Computed values

Calculations on CoPt2IrO6 [Imma] with r²SCAN+U yield a modulus of elasticity in shear of 80 GPa and an E-modulus of 214 GPa.

With DFT (PBE), we obtain for Sr4V3O9 [Immm, #71] a modulus of elasticity in shear of 76 GPa and an E-modulus of 190 GPa.